Ca₂Ir₂Si₂C (space group C2/m) by r²SCAN => real relative permittivity (n² − k²) at 633 nm 2.6, ε_2 at 633 nm 13
Pt₄Zn₅Ga₂ (space group P2/m) by r²SCAN => real relative permittivity (n² − k²) at 633 nm -7.5, ε_2 at 633 nm 10
La₂In₃Al₂ (space group C2/m) by r²SCAN => real relative permittivity (n² − k²) at 633 nm -1.4, ε_2 at 633 nm 26
Ca₂MgCu₃Ga₄ (space group P4̄m2) by r²SCAN => real relative permittivity (n² − k²) at 633 nm -17, ε_2 at 633 nm 14
Sn2AsP (space group Amm2) by r²SCAN => real relative permittivity (n² − k²) at 633 nm 13, ε_2 at 633 nm 23
Zr2Ag2Al (space group Cmmm) by r²SCAN => real relative permittivity (n² − k²) at 633 nm -1.9, ε_2 at 633 nm 22
Mg₃PtAg₂ (space group P3̄m1) by r²SCAN => real relative permittivity (n² − k²) at 633 nm -14, ε_2 at 633 nm 11
Pd₈Cu₂Sb (space group C2/m) by r²SCAN => real relative permittivity (n² − k²) at 633 nm -8.7, ε_2 at 633 nm 20
Gd₃NiSi₂ (space group Pnma) by r²SCAN => real relative permittivity (n² − k²) at 633 nm 4.4, ε_2 at 633 nm 17
SmNiB₄ (space group I4/mmm) by r²SCAN => real relative permittivity (n² − k²) at 633 nm 1.5, ε_2 at 633 nm 16
MgPd₂Sb₂ (space group Pmmn) by r²SCAN => real relative permittivity (n² − k²) at 633 nm -6.3, ε_2 at 633 nm 12
ordered SrIn₀.₂₅Al₀.₇₅ (space group Pmm2) by r²SCAN => real relative permittivity (n² − k²) at 633 nm -1.2, ε_2 at 633 nm 11
Ta₂WRh (space group P4/mmm) by r²SCAN => real relative permittivity (n² − k²) at 633 nm 5.4, ε_2 at 633 nm 40
HfRhAu₂ (space group Pmmn) by r²SCAN => real relative permittivity (n² − k²) at 633 nm 7.4, ε_2 at 633 nm 18
CaRh₂Zn₂ (space group P4/mbm) by r²SCAN => real relative permittivity (n² − k²) at 633 nm -2.1, ε_2 at 633 nm 13
Sc5Mg2RhPt2 (space group P4/mbm) by r²SCAN => real relative permittivity (n² − k²) at 633 nm -2.3, ε_2 at 633 nm 18